When the (011̄2) facet of rhombohedral Ca₇GeTa₁₂O₃₈ (No. 146) is calculated with DFT-r2SCAN, the surface energy per unit area is 0.92 J/m2.

When Y4Ge3 (I-43d) is calculated with r²SCAN+rVV10, the total magnetic moment per atom is 0.00 Bohr magnetons per atom.

When monoclinic Ba₂Ag₂Sn (No. 15) is calculated with DFT-r2SCAN, the E_form is -0.49 eV/atom.

When SmTiO3Cl (C2/m) is calculated with DFT-HSE06 (remark: 4f levels left out), the computed direct band gap is 5.00 eV.